Relaxed structures from a DFT study of Rh on In's site in InAl3P4 (P-43m)

They can include metastable forms and reference structures, such as a clean host or a free molecule. Learned potentials proposed many of the starting structures, and made any amorphous part.

A periodic cell (Al36In11P48Rh, charge +1, atomic moments summing to 0.6 μB), relaxed in r2SCAN:
96
Lattice="5.5794 11.1589 5.5794 5.5794 5.5794 -11.1589 -5.5794 11.1589 -5.5794" pbc="T T T"
Al 0.046 13.992 -13.971
P 1.465 15.291 -12.592
P 4.114 23.777 -12.619
In -0.017 11.19 -11.154
Al 2.783 19.528 -11.165
In 5.578 22.33 -11.156
Al 2.788 8.365 -11.142
Al 2.8 13.951 -11.147
In 0.006 16.753 -11.149
P 4.125 9.71 -9.715
P 1.461 12.624 -9.692
P -1.447 15.289 -9.7
P 4.121 15.3 -9.698
P 1.46 18.207 -9.695
P 7.036 18.214 -9.697
P 4.118 20.873 -9.713
Al 2.813 5.637 -8.409
Al 5.547 8.327 -8.415
Al -0.017 8.395 -8.356
Al 2.792 11.159 -8.365
Al 0.015 13.971 -8.36
Al 5.573 13.958 -8.375
Al 2.784 16.749 -8.358
Al 8.355 16.737 -8.373
Al 5.568 19.54 -8.37
Al 2.792 22.335 -8.383
Al -2.819 11.215 -8.33
P 7.027 9.664 -7.08
P 4.126 23.818 -7.074
P 4.123 7.044 -7.031
P 1.459 9.708 -7.031
P -1.438 12.627 -7.032
P 4.12 12.63 -7.04
P 1.452 15.308 -7.007
P 7.016 15.307 -7.041
P 9.752 18.097 -6.959
P 4.104 18.222 -7.028
P 1.455 20.888 -7.036
P 7.035 20.857 -7.025
Al 2.801 2.817 -5.592
In 0.011 5.6 -5.584
Al 2.801 8.389 -5.571
In 0.019 11.173 -5.571
In 5.604 11.174 -5.61
Al -2.816 13.915 -5.608
Al 2.792 13.961 -5.571
Al 8.396 14.005 -5.624
In 5.559 16.759 -5.584
Al 2.767 19.551 -5.568
Al -2.791 8.4 -5.527
In -0.021 16.76 -5.549
P 9.861 15.43 -4.256
P -4.207 12.434 -4.223
P 1.475 7.044 -4.117
P -1.421 9.71 -4.111
P 4.15 9.727 -4.129
P 1.468 12.627 -4.115
P 7.072 12.66 -4.147
P -1.489 15.251 -4.125
P 4.118 15.308 -4.121
P 1.433 18.246 -4.072
P 7.01 18.217 -4.124
P 4.078 20.892 -4.093
Al 0.021 2.777 -2.769
Al -2.78 5.575 -2.779
Al 2.801 5.582 -2.784
Al 0.023 8.371 -2.775
Al 5.586 8.383 -2.787
Al -2.776 11.125 -2.783
Al 2.806 11.169 -2.791
Al -0.001 13.948 -2.79
Al 5.585 13.968 -2.808
Al 2.776 16.754 -2.778
Al -0.042 19.589 -2.742
P -1.453 7.045 -1.456
P 4.123 7.053 -1.453
P 1.469 9.72 -1.451
P -1.47 12.626 -1.47
P 4.13 12.641 -1.466
P 1.447 15.293 -1.452
P 7.063 15.306 -1.499
P 1.454 4.131 -1.449
P 4.095 18.228 -1.447
P 1.347 21 -1.271
Rh -0.018 0.058 -0.022
In 0.005 5.598 0.005
Al 2.79 8.38 0.004
In -0.003 11.169 -0.004
In 5.576 11.181 -0.007
Al 2.79 13.958 0
P 7.039 12.635 1.445
P 1.464 7.047 1.465
P 4.12 9.73 1.451
P 4.14 15.266 1.471
P 1.465 18.191 1.465
Al 2.781 5.57 2.782

A periodic cell (Al18In5P24Rh, charge +2), relaxed in HSE06:
48
Lattice="-5.5794 -5.5794 5.5794 -5.5794 5.5794 5.5794 -5.5794 0 -11.1589" pbc="T T T"
Al -8.354 0.081 -8.38
P -7.065 1.496 -7.001
Al -8.377 -2.794 -5.662
In -5.598 -0.001 -5.549
Al -8.391 2.826 -5.51
P -9.846 -4.25 -4.27
P -7.077 -1.504 -4.143
P -9.697 1.434 -4.128
Al -11.228 -2.796 -2.804
Al -2.778 -0.06 -2.778
Al -8.363 -0.027 -2.793
Al -11.084 2.824 -2.825
Al -5.568 2.762 -2.78
P -7.069 -4.144 -1.505
P -9.696 -1.517 -1.5
P -4.163 -1.452 -1.465
P -7.036 1.433 -1.456
P -12.587 1.5 -1.51
P -9.71 4.143 -1.439
In -11.136 -0.009 -0.056
Al -8.368 -2.828 -0.007
In -5.595 -0.004 0.034
Al -8.37 2.773 -0.011
P -1.334 -1.312 1.32
P -12.572 -1.449 1.446
P -9.701 1.434 1.438
P -7.032 4.143 1.42
P -9.672 -4.146 1.486
P -7.034 -1.512 1.478
P -4.155 1.503 1.5
Al -5.514 -2.799 2.784
Al -13.958 -0.061 2.76
Al -8.376 -0.029 2.771
Al -11.172 2.762 2.761
Al -5.66 2.829 2.81
P -9.663 -1.504 4.124
P -4.097 -1.428 4.082
P -7.044 1.432 4.109
P -6.895 -4.251 4.259
In -11.142 -0.004 5.528
Al -8.348 2.823 5.495
Rh -5.586 -5.569 5.581
Al -8.363 -2.795 5.645
In -5.58 0.003 5.571
P -9.678 1.493 6.984
P -7.068 -1.423 7.061
Al -8.387 0.083 8.365
P -9.839 -1.301 9.837

A periodic cell (Al18In5P24Rh, charge +1, net moment 1 μB), relaxed in HSE06:
48
Lattice="-5.5794 -5.5794 5.5794 -5.5794 5.5794 5.5794 -5.5794 0 -11.1589" pbc="T T T"
P -7.054 1.489 -7.009
Al -8.385 -2.821 -5.644
In -5.588 0.002 -5.558
Al -8.374 2.844 -5.548
P -9.842 -4.28 -4.311
P -7.075 -1.493 -4.148
P -12.613 -1.441 -4.119
P -9.7 1.47 -4.137
Al -11.196 -2.841 -2.842
Al -8.371 -0.008 -2.802
Al -5.56 2.773 -2.778
Al -11.118 2.872 -2.849
Al -2.766 -0.041 -2.741
P -7.072 -4.146 -1.499
P -9.701 -1.514 -1.51
P -4.169 -1.451 -1.456
P -12.573 1.51 -1.521
P -15.302 -1.276 -1.381
P -7.03 1.436 -1.45
P -9.7 4.145 -1.446
In -11.135 0.001 -0.062
Al -8.369 -2.813 -0.003
Al -8.365 2.781 -0.003
In -5.594 -0.003 0.052
P -12.565 -1.446 1.445
P -1.428 -1.263 1.375
P -9.7 1.438 1.446
P -7.035 4.147 1.441
P -9.666 -4.146 1.492
P -7.032 -1.515 1.502
P -4.163 1.51 1.512
Al -13.97 -0.043 2.735
Al -5.543 -2.841 2.839
Al -8.362 -0.01 2.795
Al -2.816 0.064 2.813
Al -11.179 2.771 2.769
Al -5.616 2.87 2.84
P -9.664 -1.491 4.139
P -4.12 -1.445 4.113
P -7.039 1.474 4.129
P -6.906 -4.277 4.315
In -11.145 0.004 5.549
Al -8.359 2.848 5.546
Al -8.354 -2.814 5.638
In -5.578 0.013 5.573
Rh -5.576 5.494 5.572
P -9.682 1.491 7.007
Al -8.34 0.062 8.339

A periodic cell (Al18In5P24Rh, net moment 2 μB), relaxed in HSE06:
48
Lattice="-5.5794 -5.5794 5.5794 -5.5794 5.5794 5.5794 -5.5794 0 -11.1589" pbc="T T T"
P -7.08 1.495 -7.012
Al -8.411 -2.863 -5.598
In -5.617 0 -5.582
Al -8.41 2.878 -5.574
P -9.781 -4.303 -4.196
P -7.078 -1.492 -4.147
P -9.706 1.482 -4.137
Al -11.17 -2.859 -2.832
Al -8.38 -0.003 -2.807
Al -2.795 -0.02 -2.799
Al -11.145 2.875 -2.842
P -7.031 -4.135 -1.456
P -9.708 -1.495 -1.496
P -4.15 -1.448 -1.465
P -7.033 1.441 -1.459
P -12.585 1.496 -1.506
P -9.701 4.135 -1.439
Al -8.368 -2.798 -0.002
In -11.148 0.001 -0.043
In -5.584 -0.001 0.034
Al -8.366 2.781 -0.003
P -9.706 -4.137 1.45
P -1.388 -1.255 1.382
P -7.032 4.138 1.434
P -7.025 -1.497 1.491
P -12.586 -1.445 1.457
P -9.7 1.442 1.453
P -4.151 1.494 1.498
Al -5.565 -2.863 2.829
Al -11.143 -2.796 2.793
Al -13.94 -0.019 2.792
Al -8.355 -0.004 2.8
Al -2.808 0.031 2.805
Al -11.174 2.782 2.778
Al -5.59 2.873 2.833
P -9.658 -1.492 4.139
P -4.125 -1.474 4.123
P -7.03 1.481 4.13
P -6.96 -4.308 4.199
Rh -5.577 -5.578 5.578
Al -8.325 -2.861 5.592
In -11.117 0.001 5.571
In -5.577 0.002 5.574
Al -8.326 2.877 5.566
P -7.029 -1.471 7.03
P -9.656 1.494 7.008
Al -8.347 0.029 8.348
P -9.77 -1.261 9.767

A periodic cell (Al18In5P24Rh, charge -1, net moment 3 μB), relaxed in HSE06:
48
Lattice="-5.5794 -5.5794 5.5794 -5.5794 5.5794 5.5794 -5.5794 0 -11.1589" pbc="T T T"
P -7.049 1.468 -7.038
Al -8.412 -2.826 -5.58
In -5.588 0.005 -5.588
Al -8.406 2.829 -5.603
P -9.794 -4.208 -4.217
P -7.05 -1.467 -4.138
P -9.702 1.462 -4.13
Al -11.156 -2.827 -2.835
Al -5.585 -2.785 -2.791
Al -8.372 0 -2.798
Al -2.746 0.021 -2.751
Al -11.176 2.828 -2.833
P -7.046 -4.132 -1.468
P -9.708 -1.471 -1.474
P -4.115 -1.457 -1.461
P -12.614 1.472 -1.475
P -7.028 1.451 -1.454
P -9.704 4.128 -1.464
Al -8.367 -2.789 -0.002
In -11.168 -0.002 -0.023
In -5.561 -0.001 0.014
Al -8.367 2.799 -0.004
P -1.363 -1.362 1.363
P -9.705 1.452 1.45
P -9.691 -4.133 1.461
P -12.618 -1.454 1.453
P -7.023 -1.468 1.466
P -4.119 1.473 1.471
P -7.033 4.128 1.458
Al -13.989 0.02 2.744
Al -11.152 -2.785 2.783
Al -5.58 -2.827 2.829
Al -8.363 -0.002 2.791
Al -2.751 -0.012 2.75
Al -5.56 2.83 2.827
P -9.687 -1.468 4.131
P -4.11 -1.447 4.109
P -7.036 1.464 4.122
P -6.941 -4.208 4.212
Rh -5.578 -5.575 5.577
Al -8.323 -2.826 5.573
In -11.149 0.003 5.578
In -5.58 -0.007 5.575
Al -8.33 2.828 5.599
P -7.047 -1.448 7.045
P -9.69 1.467 7.031
Al -8.405 -0.01 8.402
P -9.792 -1.361 9.791

A periodic cell (Al18In5P24Rh, charge -2, net moment 2 μB), relaxed in HSE06:
48
Lattice="-5.5794 -5.5794 5.5794 -5.5794 5.5794 5.5794 -5.5794 0 -11.1589" pbc="T T T"
P -7.044 1.471 -7.038
Al -8.437 -2.862 -5.562
In -5.586 0.006 -5.596
Al -8.402 2.856 -5.633
P -9.845 -4.266 -4.278
P -7.057 -1.463 -4.146
P -9.706 1.495 -4.135
Al -11.134 -2.865 -2.871
Al -5.593 -2.775 -2.789
Al -8.383 0.014 -2.81
Al -11.208 2.865 -2.845
Al -2.723 0.049 -2.719
P -7.05 -4.131 -1.469
P -9.713 -1.47 -1.483
P -4.115 -1.451 -1.464
P -12.608 1.476 -1.478
P -7.03 1.457 -1.457
P -9.697 4.134 -1.474
P -15.287 -1.331 -1.437
Al -8.367 -2.777 -0.001
In -11.171 0.001 -0.028
In -5.56 0 0.018
Al -8.369 2.808 -0.003
P -1.437 -1.318 1.424
P -9.687 -4.133 1.463
P -7.019 -1.469 1.478
P -12.617 -1.448 1.457
P -9.706 1.457 1.453
P -4.128 1.475 1.474
P -7.041 4.134 1.468
Al -14.013 0.048 2.713
Al -11.145 -2.776 2.782
Al -8.353 0.012 2.803
Al -2.793 -0.017 2.791
Al -5.53 2.864 2.837
Al -5.602 -2.868 2.866
P -9.683 -1.462 4.14
P -4.136 -1.465 4.135
P -7.032 1.495 4.129
P -6.895 -4.265 4.276
Al -8.302 -2.859 5.556
In -11.151 0.007 5.589
In -5.579 0.004 5.575
Al -8.328 2.859 5.63
Rh -5.573 5.418 5.568
P -7.021 -1.464 7.018
P -9.691 1.472 7.031
Al -8.362 -0.014 8.361

A periodic cell (Al18In5P24Rh, charge -4), relaxed in HSE06:
48
Lattice="-5.5794 -5.5794 5.5794 -5.5794 5.5794 5.5794 -5.5794 0 -11.1589" pbc="T T T"
Al -8.278 -0.067 -8.455
P -7.043 1.462 -7.058
P -9.674 -1.453 -7.046
P -9.829 4.252 -6.905
Al -8.438 2.854 -5.666
Rh -11.146 -5.567 -5.582
In -11.15 -0.03 -5.577
In -5.578 0.028 -5.603
Al -8.465 -2.866 -5.526
P -12.458 4.262 -4.25
P -9.831 -4.24 -4.236
P -12.62 -1.451 -4.101
P -7.034 -1.444 -4.137
P -9.701 1.482 -4.127
Al -11.114 -2.86 -2.872
Al -11.241 2.849 -2.855
Al -5.576 -2.748 -2.765
Al -8.374 0.021 -2.801
Al -14.021 -0.064 -2.696
Al -2.683 0.074 -2.706
P -9.71 -1.441 -1.456
P -9.705 4.125 -1.474
P -7.035 -4.114 -1.446
P -4.073 -1.45 -1.448
P -12.635 1.464 -1.447
P -7.019 1.474 -1.449
Al -8.357 -2.748 0.009
In -11.185 0.01 -0.003
In -5.532 0.008 0.011
Al -8.363 2.828 0.006
P -9.685 -4.112 1.461
P -12.644 -1.446 1.456
P -7.003 -1.439 1.472
P -9.702 1.474 1.467
P -4.082 1.464 1.454
P -7.017 4.12 1.485
Al -14.033 0.076 2.715
Al -11.149 -2.751 2.774
Al -8.344 0.02 2.814
Al -5.6 -2.863 2.886
Al -5.478 2.846 2.864
P -9.691 -1.445 4.143
P -7.021 1.487 4.138
P -6.89 -4.237 4.246
Al -8.254 -2.858 5.535
In -11.143 0.024 5.614
Al -8.279 2.859 5.681
P -9.677 1.462 7.066

A periodic cell (Al18In5P24Rh, charge -3, net moment 1 μB), relaxed in HSE06:
48
Lattice="-5.5794 -5.5794 5.5794 -5.5794 5.5794 5.5794 -5.5794 0 -11.1589" pbc="T T T"
P -6.933 -1.281 -9.797
P -7.072 1.477 -7.053
P -9.7 -1.477 -7.037
Al -8.433 2.889 -5.655
In -5.608 0.017 -5.618
Al -8.452 -2.891 -5.549
P -9.788 -4.283 -4.206
P -7.06 -1.459 -4.154
P -9.706 1.498 -4.144
Al -11.126 -2.883 -2.876
Al -11.219 2.88 -2.861
Al -5.59 -2.759 -2.785
Al -13.969 -0.048 -2.762
Al -8.384 0.021 -2.817
Al -2.744 0.057 -2.769
P -9.716 -1.457 -1.485
P -4.106 -1.441 -1.47
P -12.612 1.473 -1.483
P -7.026 1.469 -1.468
P -9.7 4.133 -1.471
P -7.017 -4.116 -1.437
Al -8.361 -2.754 -0.005
In -11.172 0.012 -0.026
In -5.553 0.011 0.009
Al -8.367 2.814 -0.007
P -9.71 -4.116 1.424
P -7.006 -1.456 1.474
P -12.621 -1.44 1.452
P -9.702 1.467 1.458
P -4.115 1.475 1.466
P -7.029 4.13 1.454
Al -2.759 -0.05 2.743
Al -11.141 -2.76 2.767
Al -8.342 0.019 2.804
Al -13.981 0.059 2.752
Al -5.508 2.881 2.845
Al -5.598 -2.887 2.862
P -9.671 -1.461 4.136
P -7.022 1.501 4.128
P -6.937 -4.285 4.192
Al -8.274 -2.888 5.532
Rh -5.572 -5.57 5.571
In -11.12 0.014 5.601
In -5.574 -0.013 5.569
Al -8.294 2.89 5.64
P -7.025 -1.475 7.021
P -9.656 1.477 7.034
P -9.79 -1.283 9.779

A periodic cell (Al18In5P24Rh), relaxed in HSE06:
48
Lattice="-5.5794 -5.5794 5.5794 -5.5794 5.5794 5.5794 -5.5794 0 -11.1589" pbc="T T T"
P -7.049 1.482 -7.022
Al -8.407 -2.858 -5.624
In -5.584 0.004 -5.571
Al -8.363 2.874 -5.597
P -9.862 -4.339 -4.367
P -12.579 -1.464 -4.153
P -7.078 -1.486 -4.161
P -9.696 1.513 -4.147
Al -11.165 -2.89 -2.887
Al -13.862 0.047 -2.861
Al -11.158 2.913 -2.869
Al -5.607 -2.797 -2.809
Al -8.381 0.005 -2.817
Al -2.754 -0.019 -2.711
P -7.071 -4.146 -1.498
P -9.705 -1.516 -1.523
P -4.173 -1.45 -1.452
P -7.032 1.442 -1.451
P -12.564 1.516 -1.527
P -9.692 4.148 -1.462
P -15.215 -1.226 -1.439
In -11.137 0.001 -0.071
Al -8.369 -2.804 -0.002
Al -8.366 2.793 -0.003
In -5.596 -0.002 0.062
P -12.564 -1.446 1.445
P -1.507 -1.208 1.429
P -9.702 1.444 1.445
P -9.666 -4.146 1.494
P -7.03 -1.517 1.518
P -4.177 1.515 1.523
P -7.041 4.152 1.456
Al -13.983 -0.019 2.706
Al -11.132 -2.795 2.801
Al -8.355 0.006 2.809
Al -5.571 -2.891 2.881
Al -2.871 0.049 2.854
Al -5.579 2.913 2.862
P -4.154 -1.466 4.145
P -7.04 1.513 4.142
P -9.659 -1.485 4.152
P -6.888 -4.33 4.366
Al -8.336 -2.853 5.622
In -11.147 0.006 5.563
In -5.576 0.033 5.575
Al -8.365 2.88 5.593
Rh -5.578 5.348 5.565
P -9.682 1.485 7.018

A periodic cell (Al18In5P24Rh, charge -2), relaxed in HSE06:
48
Lattice="-5.5794 -5.5794 5.5794 -5.5794 5.5794 5.5794 -5.5794 0 -11.1589" pbc="T T T"
P -7.103 1.504 -7.032
Rh -11.148 -5.561 -5.588
Al -8.442 -2.93 -5.561
In -5.641 0.011 -5.618
Al -8.432 2.944 -5.633
P -9.749 -4.372 -4.172
P -7.083 -1.484 -4.16
P -9.711 1.529 -4.152
Al -11.128 -2.922 -2.871
Al -11.196 2.935 -2.869
Al -5.591 -2.77 -2.794
Al -13.893 -0.018 -2.829
Al -8.389 0.025 -2.832
Al -2.801 0.026 -2.831
P -9.708 -1.477 -1.512
P -4.131 -1.43 -1.478
P -12.577 1.495 -1.514
P -7.026 1.456 -1.472
P -6.993 -4.115 -1.421
P -9.695 4.141 -1.447
Al -8.36 -2.76 -0.006
In -11.149 0.012 -0.048
In -5.567 0.012 0.029
Al -8.359 2.799 -0.009
P -9.731 -4.116 1.403
P -1.393 -1.177 1.394
P -7.026 4.141 1.43
P -7.008 -1.477 1.496
P -12.589 -1.43 1.457
P -9.693 1.459 1.456
P -4.142 1.496 1.496
Al -11.132 -2.769 2.776
Al -13.919 0.025 2.812
Al -8.332 0.024 2.813
Al -2.826 -0.018 2.809
Al -5.592 -2.927 2.853
Al -5.526 2.934 2.85
P -9.639 -1.483 4.141
P -4.147 -1.512 4.147
P -7.013 1.53 4.134
P -6.973 -4.375 4.159
Al -8.279 -2.928 5.542
In -11.083 0.01 5.595
In -5.571 0.007 5.568
Al -8.291 2.943 5.615
P -6.994 -1.509 6.993
P -9.619 1.501 7.012
P -9.747 -1.179 9.743

A periodic cell (Al18In5P24Rh, charge -1, net moment 1 μB), relaxed in HSE06 with forces of up to 0.12 eV/Å left:
48
Lattice="-5.5794 -5.5794 5.5794 -5.5794 5.5794 5.5794 -5.5794 0 -11.1589" pbc="T T T"
P -7.073 1.507 -7.013
Al -8.438 -2.896 -5.574
In -11.15 0.029 -5.584
In -5.611 0.014 -5.585
Al -8.401 2.916 -5.607
Rh -11.147 5.362 -5.585
P -9.832 -4.357 -4.263
P -12.567 -1.486 -4.162
P -7.079 -1.483 -4.156
P -9.703 1.525 -4.138
Al -11.137 -2.896 -2.868
Al -13.861 0.03 -2.867
Al -5.598 -2.778 -2.793
Al -8.382 0.016 -2.816
Al -2.753 0.022 -2.76
Al -11.178 2.921 -2.848
P -7.033 -4.131 -1.458
P -9.707 -1.488 -1.503
P -4.137 -1.433 -1.47
P -15.246 -1.214 -1.474
P -12.576 1.509 -1.506
P -7.025 1.453 -1.459
P -9.694 4.149 -1.445
Al -8.36 -2.779 0
In -11.146 0.012 -0.046
In -5.573 0.005 0.04
Al -8.361 2.799 -0.003
P -7.033 4.149 1.443
P -9.692 -4.129 1.457
P -7.013 -1.489 1.505
P -12.584 -1.43 1.462
P -1.471 -1.201 1.463
P -9.696 1.459 1.458
P -4.151 1.504 1.502
Al -11.129 -2.777 2.791
Al -13.969 0.018 2.758
Al -8.341 0.017 2.813
Al -5.546 2.92 2.841
Al -5.585 -2.903 2.866
Al -2.861 0.03 2.862
P -7.021 1.527 4.134
P -9.645 -1.482 4.152
P -4.155 -1.489 4.157
P -6.895 -4.359 4.27
Al -8.289 -2.895 5.574
In -11.113 0.012 5.581
Al -8.32 2.919 5.605
P -9.649 1.505 7.009

A periodic cell (Al18In5P24Rh, charge +2), relaxed in DD-RSH-CAM:
48
Lattice="-5.5794 -5.5794 5.5794 -5.5794 5.5794 5.5794 -5.5794 0 -11.1589" pbc="T T T"
Al -8.35 0.081 -8.384
P -7.07 1.501 -7
Al -8.381 -2.797 -5.663
In -5.599 -0.001 -5.549
Al -8.395 2.831 -5.51
P -9.852 -4.255 -4.274
P -7.082 -1.508 -4.143
P -9.695 1.435 -4.126
Al -11.23 -2.8 -2.808
Al -2.774 -0.059 -2.773
Al -8.364 -0.028 -2.793
Al -11.083 2.828 -2.829
Al -5.567 2.762 -2.78
P -7.073 -4.143 -1.509
P -9.695 -1.523 -1.505
P -4.162 -1.455 -1.467
P -7.037 1.434 -1.457
P -12.588 1.505 -1.515
P -9.708 4.142 -1.441
In -11.136 -0.009 -0.06
Al -8.368 -2.828 -0.007
In -5.594 -0.004 0.037
Al -8.37 2.774 -0.011
P -1.329 -1.307 1.314
P -12.573 -1.45 1.448
P -9.7 1.435 1.439
P -7.034 4.143 1.422
P -9.668 -4.146 1.49
P -7.036 -1.517 1.483
P -4.154 1.508 1.505
Al -5.513 -2.803 2.788
Al -13.962 -0.061 2.756
Al -8.375 -0.031 2.772
Al -11.174 2.762 2.76
Al -5.661 2.833 2.814
P -9.658 -1.51 4.123
P -4.092 -1.428 4.076
P -7.046 1.433 4.108
P -6.89 -4.255 4.264
In -11.14 -0.004 5.527
Al -8.344 2.827 5.495
Rh -5.586 -5.568 5.58
Al -8.359 -2.799 5.646
In -5.58 0 5.57
P -9.674 1.498 6.984
P -7.074 -1.423 7.066
Al -8.392 0.084 8.369
P -9.844 -1.297 9.841

A periodic cell (Al18In5P24Rh, charge +1, net moment 1 μB), relaxed in DD-RSH-CAM:
48
Lattice="-5.5794 -5.5794 5.5794 -5.5794 5.5794 5.5794 -5.5794 0 -11.1589" pbc="T T T"
P -7.058 1.492 -7.008
Al -8.387 -2.824 -5.645
In -5.589 0.001 -5.557
Al -8.377 2.848 -5.55
P -9.844 -4.282 -4.314
P -7.08 -1.497 -4.147
P -12.616 -1.441 -4.116
P -9.698 1.473 -4.135
Al -11.119 2.876 -2.853
Al -11.198 -2.844 -2.844
Al -8.372 -0.009 -2.803
Al -5.56 2.773 -2.777
Al -2.763 -0.041 -2.739
P -7.076 -4.145 -1.502
P -9.699 -1.52 -1.515
P -4.167 -1.454 -1.459
P -7.032 1.436 -1.451
P -12.574 1.513 -1.526
P -15.304 -1.269 -1.379
P -9.698 4.142 -1.448
In -11.136 0 -0.065
Al -8.369 -2.814 -0.003
Al -8.365 2.781 -0.003
In -5.592 -0.004 0.054
P -12.566 -1.448 1.447
P -1.427 -1.258 1.374
P -9.699 1.439 1.448
P -7.036 4.146 1.444
P -9.663 -4.145 1.496
P -7.034 -1.52 1.506
P -4.162 1.514 1.517
Al -13.972 -0.044 2.732
Al -5.542 -2.844 2.841
Al -8.361 -0.01 2.797
Al -2.815 0.065 2.812
Al -11.179 2.771 2.768
Al -5.615 2.874 2.844
P -9.659 -1.496 4.138
P -4.117 -1.446 4.11
P -7.041 1.477 4.128
P -6.903 -4.279 4.318
In -11.144 0.003 5.548
Al -8.356 2.852 5.547
Al -8.35 -2.817 5.639
In -5.578 0.013 5.572
Rh -5.577 5.497 5.573
P -9.679 1.493 7.007
Al -8.341 0.062 8.34

A periodic cell (Al18In5P24Rh, net moment 2 μB), relaxed in DD-RSH-CAM:
48
Lattice="-5.5794 -5.5794 5.5794 -5.5794 5.5794 5.5794 -5.5794 0 -11.1589" pbc="T T T"
P -7.082 1.498 -7.014
Al -8.412 -2.864 -5.597
In -5.618 -0.001 -5.583
Al -8.411 2.88 -5.576
P -9.776 -4.305 -4.191
P -7.081 -1.494 -4.144
P -9.705 1.485 -4.136
Al -11.169 -2.861 -2.832
Al -8.381 -0.003 -2.808
Al -2.798 -0.019 -2.801
Al -11.147 2.877 -2.843
P -7.031 -4.133 -1.456
P -9.705 -1.498 -1.499
P -4.147 -1.45 -1.468
P -7.035 1.442 -1.46
P -12.587 1.499 -1.508
P -9.699 4.132 -1.442
Al -8.368 -2.798 -0.002
In -11.148 0 -0.044
In -5.583 -0.002 0.035
Al -8.366 2.781 -0.002
P -1.393 -1.253 1.387
P -7.034 4.136 1.436
P -9.706 -4.134 1.45
P -7.027 -1.499 1.494
P -12.589 -1.446 1.459
P -9.698 1.443 1.455
P -4.149 1.497 1.5
Al -5.567 -2.865 2.83
Al -11.144 -2.795 2.793
Al -13.937 -0.019 2.795
Al -8.355 -0.004 2.801
Al -2.811 0.031 2.808
Al -11.174 2.782 2.778
Al -5.588 2.875 2.834
P -9.654 -1.496 4.136
P -4.124 -1.478 4.121
P -7.031 1.485 4.129
P -6.966 -4.309 4.194
Rh -5.578 -5.577 5.578
Al -8.324 -2.863 5.591
In -11.115 0 5.572
In -5.577 0.002 5.574
Al -8.325 2.879 5.568
P -7.03 -1.475 7.03
P -9.653 1.497 7.01
Al -8.345 0.028 8.345
P -9.765 -1.259 9.763

A periodic cell (Al18In5P24Rh, charge -1, net moment 3 μB), relaxed in DD-RSH-CAM:
48
Lattice="-5.5794 -5.5794 5.5794 -5.5794 5.5794 5.5794 -5.5794 0 -11.1589" pbc="T T T"
P -7.049 1.468 -7.042
Al -8.408 -2.823 -5.577
In -5.587 0.003 -5.59
Al -8.403 2.826 -5.605
P -9.784 -4.199 -4.208
P -7.049 -1.466 -4.134
P -9.701 1.465 -4.128
Al -11.153 -2.824 -2.832
Al -5.584 -2.785 -2.791
Al -8.372 0.001 -2.798
Al -2.75 0.023 -2.755
Al -11.179 2.825 -2.829
P -7.045 -4.128 -1.466
P -9.704 -1.47 -1.475
P -4.111 -1.46 -1.464
P -12.618 1.471 -1.474
P -7.03 1.453 -1.455
P -9.701 4.125 -1.468
Al -8.368 -2.788 -0.001
In -11.169 -0.002 -0.022
In -5.559 -0.002 0.012
Al -8.367 2.799 -0.003
P -1.372 -1.371 1.371
P -9.693 -4.13 1.46
P -12.622 -1.455 1.456
P -7.027 -1.466 1.466
P -9.703 1.455 1.451
P -4.115 1.473 1.47
P -7.036 4.126 1.462
Al -13.985 0.022 2.749
Al -11.153 -2.785 2.783
Al -5.583 -2.824 2.826
Al -8.364 0 2.791
Al -2.754 -0.015 2.753
Al -5.557 2.827 2.823
P -9.687 -1.468 4.127
P -4.11 -1.452 4.109
P -7.038 1.467 4.12
P -6.951 -4.199 4.203
Rh -5.578 -5.575 5.577
Al -8.326 -2.823 5.57
In -11.149 0.002 5.58
In -5.58 -0.006 5.575
Al -8.333 2.824 5.602
P -7.047 -1.451 7.045
P -9.691 1.466 7.035
Al -8.402 -0.013 8.399
P -9.783 -1.37 9.782

A periodic cell (Al18In5P24Rh, charge -2, net moment 2 μB), relaxed in DD-RSH-CAM:
48
Lattice="-5.5794 -5.5794 5.5794 -5.5794 5.5794 5.5794 -5.5794 0 -11.1589" pbc="T T T"
P -7.044 1.472 -7.044
Al -8.437 -2.857 -5.556
In -5.585 0.005 -5.598
Al -8.398 2.852 -5.634
P -9.841 -4.259 -4.272
P -7.056 -1.461 -4.142
P -9.705 1.498 -4.134
Al -11.129 -2.861 -2.869
Al -5.591 -2.774 -2.788
Al -8.382 0.015 -2.809
Al -11.209 2.858 -2.837
Al -2.725 0.056 -2.723
P -7.048 -4.128 -1.467
P -9.709 -1.468 -1.482
P -4.109 -1.452 -1.468
P -12.615 1.475 -1.475
P -7.032 1.46 -1.458
P -9.692 4.132 -1.478
P -15.282 -1.344 -1.446
Al -8.367 -2.776 -0.001
In -11.172 0.001 -0.025
In -5.559 0 0.016
Al -8.369 2.808 -0.003
P -1.443 -1.333 1.434
P -9.69 -4.129 1.461
P -7.023 -1.465 1.477
P -12.623 -1.448 1.461
P -9.704 1.46 1.455
P -4.122 1.474 1.471
P -7.046 4.133 1.472
Al -14.011 0.055 2.717
Al -11.147 -2.775 2.781
Al -8.354 0.014 2.804
Al -2.794 -0.019 2.792
Al -5.529 2.858 2.829
Al -5.607 -2.863 2.863
P -9.682 -1.462 4.136
P -4.134 -1.468 4.133
P -7.033 1.499 4.128
P -6.898 -4.258 4.268
Al -8.302 -2.856 5.551
In -11.151 0.006 5.59
In -5.578 0.003 5.575
Al -8.334 2.854 5.632
Rh -5.573 5.408 5.569
P -7.022 -1.466 7.019
P -9.692 1.473 7.036
Al -8.361 -0.016 8.359
